DFT results

Formula; Symmetry; Method; Remark; Result
Au3Hg2Sr; P6/mmm, no. 191; r²SCAN; -; "density 13.01 g/cm³; energy above competing phases 84 meV/atom; states at Fermi level 0.38 per eV per atom"
Cl4NaTl; P4/nbm, no. 125; HSE06; -; calculated band gap 3.42 eV
Ac3F2Si3; Cmcm, no. 63; r²SCAN+rVV10; the magnetic order is undecided; "largest atomic moment 0.18 μB; magnetisation 0.05 T; size of the spin polarisation at Fermi level 1 %; lead of parallel spins over the best other order 0.0 meV per magnetic atom"
ILi; P6_3mc, no. 186; r²SCAN+rVV10; -; "change of the mean refractive index with pressure 28.07 10⁻³ per GPa; largest stress-optic coefficient 13.1 per TPa; largest acousto-optic figure of merit for longitudinal sound 20.65 10⁻¹⁵ s³/kg; largest Brillouin figure n⁷p²/ρv 204.6 10⁻⁹ m² s/kg"
K2O8V2Zr; P-3, no. 147; HSE06; -; calculated least direct gap 5.14 eV
Na6SbSn; P3m1, no. 156; r²SCAN; the magnetic order is undecided; "largest atomic moment 0.11 μB; magnetisation 0.01 T; size of the spin polarisation at Fermi level 8 %"
Pa5SnSb3; P63/mcm; r²SCAN+rVV10; -; energy above competing phases -10 meV/atom
As2Cl9Cs3; P-3m1, no. 164; r²SCAN+rVV10; -; "density 3.49 g/cm³; energy above competing phases -53 meV/atom; cohesive energy 3.05 eV/atom"